Within r2SCAN on HSE06 geometries, a pair made of an O vacancy and an O vacancy in β-gallium oxide (charge +1, spin 1/2, on the O site with 3 Ga at a mean 1.91 Å and the O site with 3 Ga at a mean 1.87 Å, about C1 symmetry, nucleus: Ga with 2 O at 1.90 to 1.92 Å and 1 Ga at 2.56 Å, with the most spin) (remark: this charge is never the stable one; the sign means little, as η is near 1) is found to have a ⁶⁹Ga quadrupole coupling constant of 42.5 MHz.
A pair made of a N vacancy and Zn at the Ga position in gallium nitride (charge +1, spin 1/2, about Cs symmetry, nucleus: Ga with 4 N at 1.93 to 1.99 Å, 6.24 Å from the atom with the most spin) was studied in r2SCAN on HSE06 geometries (remark: this charge is never the stable one), where its ⁶⁹Ga quadrupole coupling constant equals 12.9 MHz and its atomic spin population (Voronoi partitioning) equals 0.003 electrons.